Computed values

Compound  Case  Method  Remark  Net Ir growth per cycle (400 °C) [atoms/nm²]
thermal ALD of iridium on Ir(211) from (ethylcyclopentadienyl)(1,5-cyclooctadiene)iridium with consecutive O3 and H2 pulses  doses: 10 Pa for 2 s then 100 Pa for 10 s then 100 Pa for 10 s, with 5 s purges, cod: 1,5-cyclooctadiene  a mean-field microkinetic model on rev-vdW-DF2 (worse than guessing on published processes)  this model missed its lab check; every site acts as a step edge in the model; the precursor already loosens a ligand as it lands; the model has no sink for the precursor's carbon, so any that stays limits growth; etching; that may be false, as this functional puts deposition too far uphill; the outcome rests on a by-product's vapour pressure, which is very unsure; etching may be this functional's error  -5.4